| Formula | Symmetry | Method | Result |
|---|---|---|---|
| Cs$_{2}$Nb$_{3}$TcO$_{12}$ | R3m, No. 160 | G0W0 with the Bethe-Salpeter equation (from r2SCAN) | calculated optical gap by G0W0 and the Bethe-Salpeter equation 2.28 eV; energy of the lowest direct exciton by G0W0 and the Bethe-Salpeter equation 2.28 eV; calculated binding energy of the exciton that the optical gap counts 0.60 eV |
| tetradymite-type Sb$_{2}$Te$_{2}$S | R-3m, No. 166 | HSE06 | calculated least direct gap 0.64 eV |